LaSc2H3At6 in Cm | HSE06+D3(BJ) | calculated direct band gap 2.936 eV | isotropic shear modulus μ (Hill approximation) 18.68 GPa | E_Hill 47.29 GPa | Poisson's ratio (Voigt–Reuss–Hill average) 0.265
HfZr2Ti3Al6 in C2/m, no. 12 | r²SCAN | calculated band gap Eg 0.00 eV
aluminium niobate (AlNbO4) in P21212, no. 18 | r²SCAN | calculated band gap Eg 2.73 eV
RuPdSi in P4/nmm | PBEsol | calculated band gap Eg 0.00 eV
Ca2AgZn in P4/mmm, no. 123 | r²SCAN | bulk resistivity at room temperature 13.4 μΩ·cm
BiSAt in P21/m, no. 11 | BEEF-vdW (remark: doubtful) | orientationally averaged effective hole mass (harmonic average) 1.086 mₑ
Ta2P3 in P-6m2 | optPBE-vdW | bulk modulus B 141 GPa
Sn2GeSi in R3m, no. 160 | HSE06 | V/N 28.0 Å^3/atom
RbCsSe in P4/nmm, no. 129 | PET-OMat-S (machine-learned potential) | single-crystal elastic constant C11 17.44 GPa | single-crystal elastic constant C12 3.14 GPa | single-crystal elastic constant C13 7.53 GPa | single-crystal elastic constant C33 27.32 GPa | single-crystal elastic constant C44 -4.02 GPa
α-quartz silicon dioxide in P3221, no. 154 | SCAN+rVV10 | calculated band gap Eg 6.55 eV [observed: band gap = 9.0 eV (quartz, approximate)]
Hf3Te2 in I4/mmm, no. 139 | rVV10 | formation energy from the elements -0.54 eV/atom
ZrV2S2Se4 in C2, no. 5 | rVV10+SOC | DOS near EF (about ±0.2 eV) 0.520 states/eV per atom | largest on-site spin moment 1.165 μB | magnitude of the largest atomic orbital magnetic moment 0.028 μB